Simulation summary

[LAK] NaCuZnO2 (I4mm), at 7.5 GPa: density of states within about 0.2 eV of the Fermi level = 0.136 states/eV per atom
[rev-vdW-DF2] BeIn2SiC2 (P-6m2, hexagonal), at the lattice parameters of BeAg2SiC2: density of states within about 0.2 eV of the Fermi level = 0.276 states/eV per atom
[r²SCAN] ordered Sc0.5Ga0.5N (R-3m, rhombohedral): volume = 10.5 Å³ per atom
[PBEsol] ordered Sn0.5Si0.5O2 (F-43m, cubic), at 1 GPa (remark: doubtful): hole mass (harmonic mean over directions) = 2.515 m_e
[PBE] CsB2C6 (Amm2, orthorhombic), ε_[010] = +0.8%, uniaxial: longest distance from C to its first shell of neighbours = 1.538 Å, mean transverse strain = -0.129 %
[RPBE+D3] CdCuO2 (P3m1, trigonal), +2.4% axial strain along [0001] at fixed cross-section: density of states within about 0.2 eV of the Fermi level = 0.612 states/eV per atom, spin polarisation near the Fermi level = -39.34 %, largest spin moment on one atom = 0.509 μB
[r²SCAN+rVV10] Pb4HgSnSe6 (P-3m1, trigonal): hole mass (harmonic mean over directions) = 0.240 m_e
[PBE] Al3GaP4 (P-43m): hole mass (harmonic mean over directions) = 0.312 m_e
[PBEsol] Ta2WSi6 (C222, orthorhombic): energy of formation = -0.50 eV per atom
[LDA] KBi2 (Fd-3m, cubic): energy of formation = -0.34 eV per atom
[PBEsol] NiCuAl2 (P4/mmm), +2% biaxial strain in the (001) plane, other dimensions held: density of states within about 0.2 eV of the Fermi level = 0.256 states/eV per atom
[GFN1-xTB (tight binding)] W2MoReS8 (Pmm2), -0.75% uniaxial strain along [100] (remark: doubtful: it relaxed to a cell whose proportions differ from the given one's by over 8%): volume = 17.2 Å³ per atom
[PBE] Ga3PSb2 (C222, orthorhombic): energy of formation = -0.19 eV per atom
[HSE06@PBE] ordered W0.75Mo0.25Te2 (P-6m2, hexagonal), (0001) in-plane biaxial strain of -3%: calculated band gap = 0.99 eV
[PBEsol] Ge3Si3N8 (R3) (remark: doubtful): hole mass (harmonic mean over directions) = 1.461 m_e
[PBEsol] PbGeSiN4 (Pm), on the lattice of SnGeSiN4: mean distance to the nearest neighbour = 1.867 Å, mean distance from the Pb site to its 4 nearest neighbours = 2.122 Å